Simulation summary

1. Ga4Al2P3As3 (Cm): GFN1-xTB (tight binding) atomic volume 22.6 Å³ per atom
2. BaAlSiH (P3m1, no. 156), +2% biaxial strain in the (10-10) plane: PET-OMAD-S+D3(BJ) (machine-learned potential) atomic volume 20.0 Å³ per atom
3. HfPtS$_{4}$ (P2/m, no. 10): PBE+D3(BJ) atomic volume 19.8 Å³ per atom
4. PtCu (Pm-3m, no. 221), at 12 GPa: WC atomic volume 12.7 Å³ per atom
5. Ti$_{2}$Mo$_{5}$CrN$_{8}$ (P3m1, no. 156), +1% biaxial strain in the (0001) plane: PET-OMat-S (machine-learned potential) atomic volume 9.9 Å³ per atom
6. Cs$_{2}$Ni$_{2}$Cl$_{3}$I$_{3}$ (Cm, no. 8), spins ferromagnetic: DFT (PBE) atomic volume 35.0 Å³ per atom
7. C$_{5}$Si$_{9}$ (R3m, no. 160): DFT (PBE) atomic volume 12.5 Å³ per atom
8. TaMoCo$_{2}$ (Cmmm, no. 65): DFT (PBE) atomic volume 13.6 Å³ per atom